{"compound": "PtSi deposition via PtCl2(CO)2(g) + 2 SiH4(g) → PtSi(s) + SiCl2(g) + 2 CO(g) + 4 H2(g)", "method": "ωB97M(2) with measured sublimation enthalpies and rev-vdW-DF2's formation energy of the solid", "remark": "the same calculation in ωB97M-V missed its lab check", "heat of reaction at 298 K (ΔH) [eV]": -1.13}
{"compound": "bare NiAl(110)", "system": "C atom (bonded to 3 H and N; C-N 1.45 Å; one of 2 alike) of intact adsorbed Ti(NMe2)4, coverage 1.08 per nm²", "method": "r2SCAN+rVV10", "min. C-H bond distance [Å]": 1.09, "d_max(C–H) [Å]": 1.10, "perpendicular height above the outermost heavy atom of the adsorbate-free substrate [Å]": 5.2}
{"compound": "SiI* + H* → HI* + Si* step on the Si-terminated (110) facet of Mo3Si", "method": "r2SCAN+rVV10//rev-vdW-DF2", "remark": "the same calculation in rev-vdW-DF2 missed its lab check; the path may rise further; only an estimate, as no saddle converged", "activation energy E_a (reference: reactants adsorbed separately) [eV]": 1.65}
{"compound": "loss of I⁺ from gas-phase SnBrI⁺ leaving neutral SnBr", "method": "ωB97M-V//ωB97X-D3(BJ)", "remark": "not checked against measurements", "dissociation energy (T = 0 K) [eV]": 3.85}
{"compound": "4H hexagonal PrAlO3", "system": "stress-free", "method": "LDA", "remark": "not checked against measurements; the 4H hexagonal cell's phonons weren't tested", "excess energy over the perovskite form [meV per formula unit]": 489.0}
{"compound": "ClF3 adsorbate on a bare m-ZrO2(-111) slab", "system": "coverage 0.75 per nm², intact", "method": "ωB97M-V//r2SCAN+rVV10", "remark": "not checked against measurements; at best metastable, as a reacted form is lower in r2SCAN+rVV10", "adsorption energy (negative if bound) [eV]": -1.36}
{"compound": "α-cristobalite SiO2(101) with 4.9 single Si-OH groups per nm²", "system": "etch step (*O)Si(OH)3 + H2O(g) + H2O(g) → *OH + H2O(g) + Si(OH)4(g) (H2O breaking the last Si-O back bond, with a second H2O as the proton's relay; once the site has reacted with 2 H2O), 1.63 nm² cell", "method": "r2SCAN+rVV10", "remark": "the saddle covers only a later part of the step", "change in zero-point energy from the adsorbed state to the transition state [eV]": -0.05, "ZPVE correction to the saddle-point energy relative to isolated reactants [eV]": 0.19}
{"compound": "the reaction CH3N* → CH3* + N* on Ru/Si-terminated CsCl-type RuSi(110)", "method": "rev-vdW-DF2", "C-N bond length in the transition state (breaking bond) [Å]": 2.00, "ν‡ (magnitude of the imaginary frequency, fixed slab) [cm^-1]": 566, "net charge on the adsorbate at the saddle point (Bader partitioning) [e]": -1.20, "ZPE correction to E_a,fwd [eV]": -0.11}
{"compound": "amorphous indium zinc oxide with an atomic In:Zn ratio of 1:2", "system": "12 O atoms (those within 4 Å of the defect) at an O vacancy (charge 0; the missing O was bonded to 3 In and 1 Zn; nearest metals In at 1.2 Å, Zn at 2.1 Å, In at 2.3 Å, In at 3.1 Å and In at 3.2 Å)", "method": "r2SCAN", "remark": "not checked against measurements; a learned potential made the glass; the structure isn't a minimum in HSE06", "initial-state contribution to the mean oxygen 1s binding-energy shift from the same atoms in the absence of the defect [eV]": 0.07}
{"compound": "Hf2Si", "space_group": "I4/mcm", "method": "r2SCAN + spin-orbit coupling + Boltzmann transport", "remark": "the same calculation in r2SCAN missed its lab check", "a-axis electron mean free path at 295 K, ρλ/ρ_ph [nm]": 9.35, "electron mean free path λ along c at 295 K, from the ρλ product and the phonon-limited resistivity [nm]": 8.55, "λ_e along a (current-weighted, T = 295 K) [nm]": 10.8, "c-axis electron mean free path at 295 K (current-weighted average) [nm]": 10.1}
{"compound": "2H-MoTe2", "space_group": "P63/mmc", "system": "Ge on Te's site", "method": "r2SCAN+rVV10", "Q_Bader(Ge), q = 0 [e]": -0.07, "Q_Bader(Ge), q = -1 [e]": -0.21}
{"compound": "La-substituted m-phase Hf0.5Zr0.5O2 (P21/c) with a La cation fraction of 6.25% and a compensating O-vacancy fraction of 1.56%", "system": "clamped to the polar phase's (111) plane at -3% biaxial strain, in its own lowest orientation, one quasi-random Hf15Zr15La2O63 cell", "method": "PBEsol", "remark": "not checked against measurements", "energy above the polar Pca2_1 film [meV per formula unit]": 20.9}
{"compound": "pristine CoSi2(111) terminated by a complete Si–Co–Si triple layer", "system": "surface Si atom (bonded to 3 Co and Si, and to F of the adsorbate; level with the adsorbate-free surface's top heavy atom) beside reacted MoF6 (split into F4Mo (on Co and Si) and 2 × F (on Si)), coverage 0.91 per nm²", "method": "r2SCAN on r2SCAN+rVV10 geometries", "remark": "other products may be lower", "ground-state partial charge on Si from Bader analysis [e]": 1.15, "Q_Bader of Si (final state, incl. core-hole charge) [e]": 0.31}
{"compound": "organosilicate glass (SiCOH) with one methyl group to three Si (modelled as Si30C10O55H30)", "system": "reaction Si-CH3 + HF → Si-F + CH4 of one molecule with one Si-CH3 bond, at one 1.84 Å bond picked for a low transition state, with the attacked Si bonded to 3 O and 1 C, and the leaving C to 3 H and 1 Si at angles of 110°, 111° and 112° to the bond, at the transition state", "method": "r2SCAN+rVV10", "remark": "the glass is a bond-switching model", "imaginary vibrational frequency with the remaining glass atoms frozen [cm^-1]": 693, "d(Si–C) between the attacked and leaving atoms [Å]": 2.06, "distance from the molecule-derived F to the attacked Si site [Å]": 1.96, "distance between the attacking molecule's fluorine and the transferring hydrogen [Å]": 1.25, "interatomic distance between the departing C and the migrating H [Å]": 1.30}
{"compound": "amorphous mixed oxide of indium, gallium and zinc in the atomic proportions 3:1:2", "system": "H atom (neighbours In at 1.85 Å (which has 5 O), In at 1.93 Å (4 O); nearest O at 2.67 and 2.91 Å) at an O vacancy holding one H (charge -1; as H on metal; the missing O was bonded to 4 In; nearest metals In at 1.9 Å, In at 2.0 Å, In at 2.3 Å, In at 2.3 Å and Ga at 3.5 Å)", "method": "r2SCAN", "remark": "such values missed their lab check, which had only other elements; a learned potential made the glass; metals trap two of the electrons, and in HSE06 such forms are almost never as stable as charge +1", "²H C_Q [MHz]": 0.064, "EFG tensor asymmetry": 0.13}
{"compound": "the reaction CoH(PF3)* → CoH* + PF3* on Co(0001)", "method": "rev-vdW-DF2", "Co-F bond length in the transition state (breaking bond) [Å]": 3.43, "ν‡ (magnitude of the imaginary frequency, fixed slab) [cm^-1]": 78, "net charge on the adsorbate at the saddle point (Bader partitioning) [e]": -0.29, "ZPE correction to E_a,fwd [eV]": -0.01}